Simulation summary

At the rev-vdW-DF2 level, surface decomposition of AlClI3* to AlClI2* + I* on the Al termination of NiAl(100) shows an Al–I distance in the transition state, breaking bond of 4.05 Å, a ν_imag of the transition state (magnitude, slab frozen) of 22 cm⁻¹, a net adsorbate charge at the transition state from Bader analysis of -2.33 e and a zero-point energy correction to the forward activation energy of 0.00 eV.
According to rev-vdW-DF2, the elementary step Al(C2H5)I* → Al(C2H5)* + I* on the Al/Cu-terminated η2-CuAl(001) surface, with cell axes ordered b < c < a (remark: the saddle has no imaginary mode on a rigid slab) has an Al–I distance in the transition state, breaking bond of 3.38 Å and a zero-point energy correction to the forward activation energy of -0.01 eV.